Computed values

Task: estimate the rev-vdW-DF2//r2SCAN+rVV10 result for the reaction I(g) → I(surface) on initially bare W(110), after adsorbing 7.1 I per nm² (0.85 nm² cell) (remark: r2SCAN+rVV10 missed its lab check).
Answer: mean reaction energy between zero coverage and this coverage -3.22 eV

Q: What does HSE06//r2SCAN+rVV10 give for the reaction HCl(g) → HCl(surface, split or whole) on SrO-terminated tetragonal SrTiO₃(001), initially clean, with 9.9 HCl nm⁻² adsorbed (lateral cell area of 1.21 nm²) (remark: not checked against measurements; a rebuilt layer, which a real surface needn't reach)?
A: The mean reaction energy between zero coverage and this coverage is -1.64 eV and the ΔE_r averaged over the coverage interval starting at 7.4 nm⁻² and ending at this coverage is -1.06 eV.

Q: What does r2SCAN+rVV10 give for the reaction HF(g) → HF(surface, split or whole) on fluorinated monoclinic HfO₂(001) carrying 7.6 μ-F per nm², after 5.7 HF per nm² have adsorbed (lateral cell area of 1.05 nm²) (remark: not checked against measurements; a rebuilt layer, which a real surface needn't reach; the starting surface has a lower form)?
A: The mean reaction energy between zero coverage and this coverage is -1.60 eV and the ΔE_r averaged over the coverage interval starting at 3.8 nm⁻² and ending at this coverage is -1.33 eV.

Task: estimate the r2SCAN+rVV10 result for the reaction H(g) → H(surface) on (112̄0) face of 4H-SiC, initially bare, after uptake of 29.8 H per square nanometre (lateral cell area of 1.07 nm²) (remark: this method missed its lab check on metals; a rebuilt layer, which a real surface needn't reach).
Answer: mean reaction energy between zero coverage and this coverage -2.98 eV

Q: What does RPBE//r2SCAN+rVV10 give for the reaction F(g) → F(surface) on initially bare Pd(111), after adsorbing 3.8 F per nm² (0.79 nm² cell) (remark: r2SCAN+rVV10 missed its lab check; its electronic state is in doubt; r2SCAN+rVV10's magnetism here may be an artefact)?
A: The mean reaction energy between zero coverage and this coverage is -2.76 eV.

Task: estimate the r2SCAN+rVV10 result for the reaction O(g) → O(surface) on Ge(100)-(2×1) + 1 Cl per dimer atom + 3.1 O/nm² (lateral cell area of 1.28 nm²) (remark: this method missed its lab check on metals; a rebuilt layer, which a real surface needn't reach).
Answer: mean reaction energy between zero coverage and this coverage -5.31 eV

Task: estimate the RPBE//r2SCAN+rVV10 result for the reaction HCl(g) → Cl(surface) + 1/2 H2(g) on Au(100) surface carrying 3.0 adsorbed chlorine atoms per nm², with no termination before adsorption (lateral cell area of 1.34 nm²) (remark: r2SCAN+rVV10 missed its lab check).
Answer: mean reaction energy between zero coverage and this coverage 0.06 eV

Task: estimate the r2SCAN+rVV10 result for the reaction OH(surface) + 1/2 F2(g) → F(surface) + 1/2 O2(g) + 1/2 H2(g) on hydroxylated (111) surface of MgO bearing 13.1 bridging OH groups per nm², following replacement of 9.8 of these groups per nm² with fluorine (lateral cell area of 0.92 nm²) (remark: not checked against measurements).
Answer: mean reaction energy between zero coverage and this coverage -1.09 eV

Q: What does RPBE//r2SCAN+rVV10 give for the reaction O(g) → O(surface) on initially clean cubic TaN(100) after adsorption of 15.6 O atoms per nm² (lateral cell area of 0.77 nm²) (remark: not checked against measurements; a rebuilt layer, which a real surface needn't reach; r2SCAN+rVV10's magnetism here may be an artefact; the slab may be too thin; the starting surface has a lower form)?
A: The mean reaction energy between zero coverage and this coverage is -6.55 eV.

Task: estimate the HSE06//r2SCAN+rVV10 result for the reaction HF(g) → HF(surface, split or whole) on initially clean anatase TiO₂(001) after adsorption of 1.6 HF/nm² (lateral cell area of 1.28 nm²) (remark: not checked against measurements; a rebuilt layer, which a real surface needn't reach; the starting surface has a lower form).
Answer: ΔE_r averaged over the coverage interval starting at 0.8 nm⁻² and ending at this coverage -2.43 eV

Q: What does HSE06//r2SCAN+rVV10 give for the reaction HCl(g) → Cl(surface) + 1/2 H2(g) on initially bare In0.5Ga0.5As(110), after adsorbing 5.5 Cl per nm² (1.46 nm² cell) (remark: r2SCAN+rVV10 missed its lab check on metals; a rebuilt layer, which a real surface needn't reach; the alloy is an ordered stand-in)?
A: The mean reaction energy between zero coverage and this coverage is -0.74 eV.